Computed values

At the PBE+D3(BJ) level, InGa5Te5Se [Cm] shows a formation energy per atom of -0.3 eV atom⁻¹.
At the GGA-PBEsol level, CsRbPdCl6 [F-43m] shows a formation energy per atom of -1.3 eV atom⁻¹.
At the GGA-PBE level, FeSe [P4/nmm] (remark: doubtful: it includes the strain energy of another functional's geometry) shows a formation energy per atom of -0.2 eV atom⁻¹. In experiments on it, the formation enthalpy is -75.3 kJ/mol, or -0.39 eV/atom (298 K).
According to PET-MAD-S 1.6 (machine-learned potential), ZrHf$_{5}$C$_{3}$N$_{3}$ [Cm] has a formation energy per atom of -1.6 eV atom⁻¹.
According to GGA-PBE, In$_{2}$TeSe [P4/mmm] has a formation energy per atom of -0.3 eV atom⁻¹.
At the LDA level, a two-dimensional crystal of Mo$_{2}$S$_{3}$Te shows a formation energy per atom of -0.8 eV atom⁻¹.
According to RPBE, Ti$_{2}$Mo$_{2}$CN [I$\bar{4}$m2] (remark: doubtful: it includes the strain energy of another functional's geometry) has a formation energy per atom of -0.6 eV atom⁻¹.
At the GGA-PBE level, Zn$_{2}$CdHgS$_{4}$ [P$\bar{4}$2m] shows a formation energy per atom of -0.6 eV atom⁻¹.
According to SCAN, In$_{4}$AlP$_{2}$As$_{3}$ [C2] (remark: doubtful: it includes the strain energy of another functional's geometry) has a formation energy per atom of -0.4 eV atom⁻¹.
At the PET-OMat-S (machine-learned potential) level, Ta$_{4}$N$_{4}$SeS$_{3}$ [I4mm] shows a formation energy per atom of -0.8 eV atom⁻¹.
At the LDA level, h-ZrRuP shows a formation energy per atom of -1.2 eV atom⁻¹.
According to GGA-PBEsol, LaScAlGaO$_{6}$ [R3] has a formation energy per atom of -3.0 eV atom⁻¹.